| Compound | Symmetry | Method | Remark | Formation energy [eV/atom] | expt. |
|---|---|---|---|---|---|
| Bi2O3 | P31c | MACE-MPA-0 (machine-learned potential) | - | -1.35 | Bi2O3 (P21/c): formation enthalpy -138 kcal/mol, or -1.2 eV/atom (298 K) |
| Ba3WO6 | P21/c | PBEsol | - | -2.76 | - |
| Rb2OsO4 | I-42m | OFR2 | - | -1.34 | - |
| NaAcPb2Se3S | Imm2 | SevenNet-l3i5 (machine-learned potential) | - | -1.15 | - |
| LiBC | P63/mmc | MACE-MPA-0 (machine-learned potential) | - | -0.42 | - |
| tetragonal TlS | I4/mcm | LDA | doubtful: it includes the strain energy of another functional's geometry | -0.25 | formation enthalpy -52.72 kJ/mol (298 K) |
| CuGaSn | R-3m | r2SCAN+rVV10 | - | 0.00 | - |
| TaTiWMo5 | P4_2/mmc | r2SCAN | - | -0.12 | - |